Calculated properties

CrMnGaC (chromium manganese gallium carbide) [P6₃mc, hexagonal] / r2SCAN / net magnetic moment μ: 0.0 μ_B/atom